Computed values

When La2Mg2N2SO (Pm, No. 6) is calculated with DFT-PBEsol, the cell volume per atom is 18.3 Å³/atom.
When substitutional Cr on the Pb site (CrPb) in α-PbO2 (1 of 8 replaced) is calculated with MS-B86bl (remark: doubtful: it includes the strain energy of another functional's geometry), the substitution energy is -2.53 eV.
We ran DFT (LDA) on TiTe (P4/nmm, No. 129) and found that its N(E) within ~0.4 eV of EF is 0.834 states/eV per atom.
We ran DFT-r2SCAN on substitutional S on the Cl site (SCl) in PtFr2Cl6 (Fm-3m, No. 225) (1 of 24 replaced) and found that its substitution energy is 2.39 eV.
When Ga2PtZr2(100) surface (P4/mbm, No. 127) (9.7 Å thick layer) is calculated with DFT-r2SCAN, the work function is 3.58 eV.
When NiCoY6Te2 (Pm, No. 6) is calculated with MACE-MPA-0 (machine-learned potential), the Hill shear modulus is 25.03 GPa, the Hill Young's modulus EH is 64.82 GPa, the highest Γ-point phonon frequency of the simulation cell is 159.7 cm-1, the ΔH_mix relative to Y3CoTe (P21/m) and Y3NiTe (P21/m) is 0.830 meV atom⁻¹, the polycrystalline Poisson's ratio ν (Hill average) is 0.295 and the polycrystalline longitudinal sound velocity is 3.869 km/s.
We ran DFT-HSE06 on Rh2RuZr3(10-10) surface (P-3m1, No. 164) (11.9 Å thick layer) and found that its work function is 3.66 eV.
When substitutional Ca on the Cr site (CaCr) (12-fold site) in Cr23C6 (Fm-3m, No. 225) (1 of 23 replaced) is calculated with SevenNet-l3i5 (machine-learned potential), the substitution energy is 2.56 eV.
When a neutral Zn vacancy (VZn) (site 2 of 3) in InZn3Au4 (P4/mmm, No. 123) (32-atom supercell, elemental reference states) is calculated with r2SCAN+D3(BJ)-ATM+SOC, the defect formation enthalpy ΔHf is 0.50 eV.
We ran DFT (LDA) on La5SiTe4(110) surface (I4/m, No. 87) (14.2 Å thick layer) (remark: doubtful: it includes the strain energy of another functional's geometry) and found that its surface energy γ is 0.70 J/m^2.
We ran DFT-PBEsol on substitutional Ta on the Sc site (TaSc) in full-Heusler SnCo2Sc (1 of 8 replaced) and found that its lattice parameter a is 6.119 Å, its average distance from the impurity site to the 8 nearest atoms is 2.575 Å and its relative change in volume per atom is 0.031 %.
When Ru3Ca2O8(110) surface (C2/m, No. 12) (9.9 Å thick layer) is calculated with HSE03, the magnetic moment per atom is 0.23 Bohr magnetons per atom.